Simulation summary

isolated neutral P–Co atom pair, state: lowest found, energy reference: free atoms | scalar-relativistic LDA (remark: not checked against measurements) | interatomic potential energy U(r) at r = 1.1 Å: 29.11 eV | interatomic potential energy U(r) at r = 1.2 Å: 16.44 eV | interatomic potential energy U(r) at r = 1.3 Å: 8.166 eV | interatomic potential energy U(r) at r = 1.4 Å: 2.906 eV | interatomic potential energy U(r) at r = 1.5 Å: -0.393 eV | interatomic potential energy U(r) at r = 1.6 Å: -2.365 eV
pair of neutral Sb atoms in vacuum, state: lowest found, energy reference: free atoms | scalar-relativistic CCSD(T) (remark: not checked against measurements) | interatomic potential energy U(r) at r = 0.9 Å: 481.2 eV | interatomic potential energy U(r) at r = 1 Å: 304.7 eV | interatomic potential energy U(r) at r = 1.1 Å: 194.1 eV | interatomic potential energy U(r) at r = 1.2 Å: 125.4 eV | interatomic potential energy U(r) at r = 1.3 Å: 82.11 eV | interatomic potential energy U(r) at r = 1.4 Å: 54.24 eV